Simulation summary

According to HSE06+D3, OF2 (I41/amd) (remark: without LO-TO splitting) has a highest zone-center phonon frequency of 1063 cm-1.
According to r2SCAN, CaZrV2O8 (I-4m2) has a lowest optical phonon at the zone centre (negative if imaginary) of 87.99 cm⁻¹, a mean lattice thermal conductivity at 300 K of 5.940 W/(m K), a lattice thermal conductivity along the c axis at 300 K of 7.233 W/(m K) and a mean lattice thermal conductivity at 300 K with a single isotope of each element of 5.960 W/(m K).
At the LDA level, RuCu4Al5 (P4/m) shows a volume of 12.6 Å³/atom.
At the B3LYP level, tetragonal CuMn₂InS₄ (I4̄2m) (using the CuMn₂InSe₄ cell parameters) shows a lowest optical phonon at the zone centre (negative if imaginary) of 12.97 cm⁻¹.
According to PBEsol, tetragonal Ga₂AlBSb₄ (I4̄2m) has a transverse speed of sound in a polycrystal of 2.651 km/s and an elastic Debye temperature of 297.2 K.
At the MACE-MPA-0 (machine-learned potential) level, cubic AgNi₄Sn (F4̄3m) (using the AgCu₄Sn cell parameters) (remark: without LO-TO splitting) shows a highest zone-center phonon frequency of 247 cm-1.
According to HSE06, tetragonal ordered Mg₀.₅Zn₀.₅SiP₂ (I4̄) has a calculated band gap of 2.04 eV.
At the HSE06 level, tetragonal Ga₂SbS₄ (I4/m) (remark: doubtful: a missing or small moment may come from starting with too little spin, or none) shows a density of states within about 0.2 eV of the Fermi level of 0.659 states/eV per atom.
At the r2SCAN+SOC level, rhombohedral ordered Ga₀.₅Al₁.₅PBi (R3m) ((0001) in-plane biaxial strain of +1.5%) shows a volume of 26.5 Å³/atom.
At the r2SCAN level, rhombohedral ordered Si₀.₅Ge₀.₁₂₅Sn₀.₃₇₅ (R3m) ((0001) in-plane biaxial strain of -2%) shows a density of states within about 0.2 eV of the Fermi level of 0.188 states/eV per atom, an energy relative to the unstrained cell of 8.812 meV/atom and a mean in-plane stress, positive in tension of -2.881 GPa.
According to PBEsol, monoclinic BaAg₂SnS₂Te₂ (C2) has a lowest optical phonon at the zone centre (negative if imaginary) of -42.30 cm⁻¹.
At the N12 level, Li2MgZnH6 (R3) (at 6 GPa) shows a static dielectric constant of 12.6.
According to PET-OMAD-S (machine-learned potential), rhombohedral RbInO₂ (R3̄m) has a shear modulus (Hill average) of 47.84 GPa, a Young's modulus (Hill average) of 122.3 GPa, an elastic constant C11 of 172.6 GPa, an elastic constant C12 of 67.71 GPa, an elastic constant C13 of 45.51 GPa and an elastic constant C33 of 165.0 GPa.
At the rVV10 level, triclinic TaN₂F₄ (P1̄) shows a volume of 16.8 Å³/atom.
At the LDA level, In5PAs4 (I-4m2) (+2.4% biaxial strain in the (001) plane, other dimensions held) shows an energy relative to the unstrained cell of 12.50 meV/atom and a mean in-plane stress, positive in tension of 2.914 GPa.
According to r2SCAN, orthorhombic MnAlF₅ (Immm) has a lowest optical phonon at the zone centre (negative if imaginary) of 26.12 cm⁻¹.